Computed values

Al1 As1 Ga4 N6 [R3] by r²SCAN+rVV10 → me* 0.31 m₀
Cd4 Ga6 O12 S1 [I-43m] by LDA → me* 0.24 m₀
AgBi2S3Cl [P21/m], -2% biaxial strain in the (001) plane by rSCAN → me* 0.34 m₀
H2Ca2O3 [P-3m1], -0.8% uniaxial strain along [11-20] by LDA → me* 0.50 m₀
MgIn2GeN4 [I-42m] by r2SCAN → me* 0.14 m₀
C8H20AuF6N4P [C2/m] by HSE06+D3 (remark: doubtful) → me* 1.90 m₀
CaB2O4 [Cccm] by r²SCAN-L → me* 1.22 m₀
O1 Sn1 [Pmn2_1], sheared by +5.4% between the [001] and [010] axes by r²SCAN+D3(BJ) (remark: doubtful: the differences between the cells may be largely numerical noise or rounding) → me* 0.35 m₀
C2H4N2S2 [P2_1/c], under 2 GPa by rVV10 (remark: doubtful) → me* 1.56 m₀
C18H18Br2N2O2 [P-1] by rVV10 (remark: doubtful) → me* 2.95 m₀
Ge1 O5 Sr3 [P-43m] by AM05 → me* 0.40 m₀
Ge20H46N2O2Zn2 [P-1] by r²SCAN+D3(BJ) → me* 1.00 m₀